r2SCAN+rVV10 predicts that the osmium tetrabromide(001) surface [#61] (terminated by 2 Br, with Os beneath) has a surface energy σ of 0.15 J/m^2.